[LAK on r2SCAN geometries] melt-quenched amorphous InGaZnO4 (quench rate 3 K/ps), In atom (neighbours O at 2.10, 2.12, 2.17, 2.21 and 2.41 Å; nearest metal In at 3.18 Å; 2.02 Å from the defect) at an O vacancy (charge +1; the missing O was bonded to 2 In and 1 Zn; nearest metals Zn at 1.9 Å, In at 2.0 Å, In at 2.0 Å, Ga at 3.3 Å and Zn at 3.6 Å) (remark: a learned potential made the glass; this form is never the stable one in HSE06): net s spin on the atom (in its PAW sphere) = 0.043 electrons, net p spin on the atom (in its PAW sphere) = 0.029 electrons, net d spin on the atom (in its PAW sphere) = 0.007 electrons